Compound & Symmetry & Method & Formation energy [eV/atom] \\
\hline
Fe4CoSn2 & R-3m & MACE-MPA-0 (machine-learned potential) & 0.06 \\
monoclinic In$_{4}$PbGe$_{3}$Te$_{4}$ & Pm, No. 6 & rVV10 & -0.13 \\